{"formula": "amorphous SiO2 with 4.1×10¹⁴ OH/cm²", "case": "HfCl4 adsorbed on a full inhibitor layer of benzotriazole (bound by benzotriazole + OH* → C6H4N3* + H2O; 2.1 per nm²), at a gas pressure of 10 Pa, in a 1.45 nm² simulation cell", "xc": "transition-state theory on rev-vdW-DF2//r2SCAN+rVV10", "remark": "not checked against measurements; one patch of a glass that a learned potential made; the slab has a lower form; with estimated vibrations", "log10 θeq of the intact molecule at 250 °C, neglecting reactions": -4.4}
{"formula": "pristine Ru(0001)", "case": "tetrakis(dimethylamido)hafnium adsorbed on a full inhibitor layer of pyridine (bound by pyridine → pyridine*; 2.5 per nm²), at a gas pressure of 10 Pa, in a 1.57 nm² simulation cell", "xc": "transition-state theory on rev-vdW-DF2//r2SCAN+rVV10", "remark": "not checked against measurements; with estimated vibrations", "log10 θeq of the intact molecule at 250 °C, neglecting reactions": -8.7}
{"formula": "amorphous HfO2 with 6.7×10¹⁴ OH/cm²", "case": "(cyclopentadienyl)tris(dimethylamido)hafnium adsorbed on a full inhibitor layer of acetylacetone (enol) (bound by Hacac + OH* → C5H7O2* + H2O; 3.3 per nm²), less one molecule per cell,, at a gas pressure of 10 Pa, in a 1.19 nm² simulation cell", "xc": "transition-state theory on optB88-vdW//r2SCAN+rVV10", "remark": "not checked against measurements; one patch of a glass that a learned potential made; with estimated vibrations", "log10 θeq of the intact molecule at 250 °C, neglecting reactions": -6.7}
{"formula": "bare Mo(110)", "case": "tricarbonyl(cycloheptatriene)molybdenum adsorbed on a full inhibitor layer of butanal (bound by butanal → C4H7O* + ½ H2; 5.9 per nm²), 1.54 nm² cell, gas at 10 Pa", "xc": "transition-state theory on r2SCAN+rVV10", "remark": "not checked against measurements; with estimated vibrations", "log10 θeq of the intact molecule at 250 °C, neglecting reactions": -9.3}